Crystal & Symmetry & Method & Calculated widest gap near the Fermi level [eV] & Calculated gap between filled and empty levels [eV] \\
\hline
HfTi3O8 & P2 & DFT-PBE & 2.806 & 2.806 \\